Computed values

When pyrite-type ruthenium diselenide is calculated with PBEsol, the Voigt–Reuss–Hill shear modulus is 102.8 GPa, the E_VRH is 254.3 GPa, the single-crystal elastic constant C11 is 347.0 GPa, the single-crystal elastic constant C12 is 68.28 GPa and the single-crystal elastic constant C44 is 83.68 GPa. When B1 zinc selenide is calculated with rSCAN, the theoretical energy band gap is 0.00 eV. Experimentally, ZnSe (F-43m) has a band gap of 2.8 eV (bulk).